AlInO3 (space group R32, no. 155); revPBE+D3(BJ); elastic stiffness coefficient c33 285.8 GPa; elastic stiffness coefficient c44 79.72 GPa; ν_VRH 0.301; longitudinal sound velocity vl (polycrystalline) 7.244 km s⁻¹; shear sound speed (polycrystalline) 3.864 km s⁻¹; Debye temperature derived from elastic moduli 582.8 K
O4Pb3Zn (space group P4mm, no. 99); PBE+D3(BJ); atomic volume 18.4 Å³/atom